Simulation summary

Q: What does r²SCAN give for ordered Ta₀.₅Nb₀.₅B₂ (space group Pmma, orthorhombic) (2/2 SL)?
A: The volume is 9.2 Å³/atom.

Task: estimate the PET-MAD-S 1.6 (machine-learned potential) result for beta-Sn (space group I4₁/amd, tetragonal) (ε_[001] = +0.5%, uniaxial).
Answer: lowest optical phonon at the zone centre (negative if imaginary) 40.52 cm⁻¹

Task: estimate the r2SCAN+SOC result for Tl₂HSBr (space group P4mm, tetragonal).
Answer: hole mass (harmonic mean over directions) 0.384 m_e

Q: What does BEEF-vdW give for RhCoAl2 (space group Fm-3m)?
A: The elastic constant C44 is 116.7 GPa, the Poisson's ratio (Hill average) is 0.283, the longitudinal speed of sound in a polycrystal is 6.569 km/s, the transverse speed of sound in a polycrystal is 3.613 km/s and the elastic Debye temperature is 513.7 K.

Task: estimate the HSEsol result for TiNb2CN2 (space group P-3m1).
Answer: lowest optical phonon at the zone centre (negative if imaginary) 161.9 cm⁻¹

Task: estimate the GGA-PBEsol result for PdPtGe (space group P4/nmm) (remark: without LO-TO splitting).
Answer: top optical phonon 282 cm-1

Q: What does r²SCAN give for orthorhombic perovskite BaTiO₃ ([001], [010] shear strain component = +2.25%)?
A: The energy relative to the unstrained cell is 0.387 meV/atom and the shear stress is 0.443 GPa.

Task: estimate the PET-OMAD-S (machine-learned potential) result for SrWO₄ (space group P2/c, monoclinic).
Answer: volume 13.8 Å³/atom

Task: estimate the GGA-PBEsol result for BaZnGa3 (space group I-4m2).
Answer: lowest optical phonon at the zone centre (negative if imaginary) 59.10 cm⁻¹

Q: What does r²SCAN give for VMo₂AlN₄ (space group P3m1, trigonal)?
A: The density is 6.014 g/cm³, the mean distance to the nearest neighbour is 1.894 Å, the lattice constant a is 3.130 Å, the lattice constant c is 10.60 Å and the mean distance from the V site to its 4 nearest neighbours is 1.875 Å.

Task: estimate the MACE-MPA-0 (machine-learned potential) result for K₂AcScSe₄ (space group P2/m, monoclinic).
Answer: shear modulus (Hill average) 19.86 GPa, Young's modulus (Hill average) 49.69 GPa, Poisson's ratio (Hill average) 0.251, longitudinal speed of sound in a polycrystal 3.666 km/s, transverse speed of sound in a polycrystal 2.114 km/s and elastic Debye temperature 222.2 K

Q: What does EAM (force field) give for MoSi2-type Au₂Al (space group I4/mmm, tetragonal) (+1% biaxial (001) strain at constant perpendicular cell length) (remark: without LO-TO splitting)?
A: The top optical phonon is 220 cm-1.